bare tungsten(110), reaction HfCp(NMe2)3 → C11H22HfN3* + H* (by C-H scission; HfCp(NMe2)3 = (cyclopentadienyl)tris(dimethylamido)hafnium) at a full inhibitor layer of pyridine (bound by pyridine → C5H4N* + ½ H2; 4.7 per nm²), less one molecule per cell,, 1.48 nm² cell by r²SCAN+rVV10 (remark: the inhibitors move aside, over an unknown barrier) => Bader charge of the reacting W atom at the transition state 0.32 e, Bader charge of the reacting C atom at the transition state 0.51 e, Bader charge of the reacting H atom at the transition state -0.26 e